DFT results

* HfSb$_{2}$Ti$_{3}$ [#107]: r2SCAN meta-GGA ρλ product along the least favorable axis 32.2 ×10⁻¹⁶ Ω m²
* InSn$_{3}$Te$_{4}$ [#123]: r2SCAN+rVV10 ρλ product along the least favorable axis 95.6 ×10⁻¹⁶ Ω m²
* AgIrZn$_{2}$ [#123]: r2SCAN meta-GGA ρλ product along the least favorable axis 12.4 ×10⁻¹⁶ Ω m²
* B$_{2}$Pd$_{2}$Pt$_{5}$ [#2]: r2SCAN meta-GGA ρλ product along the least favorable axis 11.6 ×10⁻¹⁶ Ω m²
* Ca2Au4Zn3 [Cmce]: r2SCAN meta-GGA ρλ product along the least favorable axis 26.0 ×10⁻¹⁶ Ω m²
* Ga$_{3}$NiTi$_{4}$ [#25]: r2SCAN meta-GGA ρλ product along the least favorable axis 64.7 ×10⁻¹⁶ Ω m², current spin polarization 10 %
* Al$_{5}$Hf$_{2}$Zn [#55]: r2SCAN meta-GGA ρλ product along the least favorable axis 15.4 ×10⁻¹⁶ Ω m²
* Ni$_{4}$Sn$_{4}$Y$_{3}$ [#71]: r2SCAN meta-GGA ρλ product along the least favorable axis 31.6 ×10⁻¹⁶ Ω m²
* MnSiTa$_{4}$ [#124]: r2SCAN meta-GGA ρλ product along the least favorable axis 24.8 ×10⁻¹⁶ Ω m²
* Ca$_{2}$In$_{3}$Rh [#194]: r2SCAN meta-GGA ρλ product along the least favorable axis 22.6 ×10⁻¹⁶ Ω m²
* Ag$_{2}$MgZn$_{9}$ [#191]: r2SCAN meta-GGA ρλ product along the least favorable axis 11.4 ×10⁻¹⁶ Ω m²
* Ni$_{4}$PdSc$_{5}$ [#123]: r2SCAN meta-GGA ρλ product along the least favorable axis 9.58 ×10⁻¹⁶ Ω m²